Calculated properties

the Σ57 (227)[1-10] symmetric tilt grain boundary in bcc W; r2SCAN meta-GGA; shortest W-W distance: 2.52 Å